DFT results

formula & symmetry & functional & mean distance from the Se site to its 6 nearest neighbours [Å] \\
\hline
Rb2SeBr4I2 & C2/m, monoclinic & r²SCAN & 2.670 \\